DFT results

At the PET-OMAD-S (machine-learned potential) level, HgAg2SiS4 (space group I-42m) shows a formation energy of -0.35 eV/atom. According to PET-OMat-S (machine-learned potential), CsK2I3 (space group P-3m1) has a formation energy of -1.62 eV/atom. According to PET-OMAD-S (machine-learned potential), C2GeSi7 (space group R3m) has a formation energy of 0.27 eV/atom. At the HSE06 level, Ti2MoNbRu4 (space group P4/mmm) shows a formation energy of -0.46 eV/atom. According to MS0, C15 MgZn2 (space group Fd-3m) has a formation energy of -0.18 eV/atom. In experiments on MgZn2 (MgZn2 type (C14), P63/mmc), the formation enthalpy is -32.7 kJ/mol (298 K). At the r2SCAN level, Cs2PbCl2I2 (space group I4/mmm) shows a formation energy of -1.74 eV/atom. According to MACE-MPA-0 (machine-learned potential), Ba2SrInN (space group P4/mmm) has a formation energy of -0.38 eV/atom. At the BEEF-vdW level, FeTaCSe2 (space group P3m1) shows a formation energy of -0.38 eV/atom. At the MACE-MPA-0 (machine-learned potential) level, Ti6Ru2Zn3Cd (space group I4mm) shows a formation energy of -0.30 eV/atom. According to optB88-vdW, Ru3Al2Si (space group Cmmm) (remark: doubtful: it includes the strain energy of another functional's geometry) has a formation energy of -0.65 eV/atom. According to PBEsol, Sr2ZnMoO6 (space group I4/m) has a formation energy of -2.44 eV/atom. At the HSE06 level, ZrNbRuN3 (space group P6_322) shows a formation energy of -0.70 eV/atom. At the PBEsol level, MgSn5 (space group Cmmm) shows a formation energy of -0.06 eV/atom. At the PBEsol level, Sn3BiSbSe6 (space group P312) shows a formation energy of -0.32 eV/atom. At the rev-vdW-DF2 level, Sc2TeSe (space group P63/mmc) (remark: doubtful: it includes the strain energy of another functional's geometry) shows a formation energy of -1.48 eV/atom. At the LDA level, CoPdSn2 (space group P-3m1) shows a formation energy of -0.35 eV/atom. At the LDA level, CaTlSeCl (space group R3m) shows a formation energy of -1.62 eV/atom. According to PET-MAD-S 1.6 (machine-learned potential), Zr3Ir2AgAl3 (space group P-62m) has a formation energy of -0.78 eV/atom. According to vdW-DF3-opt2, RbAgH2I4 (space group I222) has a formation energy of -0.65 eV/atom. According to vdW-DF-cx, LaZrCo2Ge2 (space group P-3m1) (remark: doubtful: it includes the strain energy of another functional's geometry) has a formation energy of -0.70 eV/atom. According to r2SCAN, Y2AgAu (space group Fm-3m) (remark: doubtful: it includes the strain energy of another functional's geometry) has a formation energy of -0.66 eV/atom. At the PBEsol level, Ba2Al3NiGe4 (space group C222) shows a formation energy of -0.43 eV/atom. According to r2SCAN, LaGaAl (space group P6_3/mmc) has a formation energy of -0.70 eV/atom. According to TM, Sc4InAl (space group P-6m2) has a formation energy of -0.38 eV/atom.